CdMgHg2STe3 (Pm); PBEsol (remark: doubtful: it includes the strain energy of another functional's geometry); mixing energy relative to CdHg$_3$STe$_3$ and CdMg$_3$STe$_3$ in the Pmm2 structure 13.69 meV atom⁻¹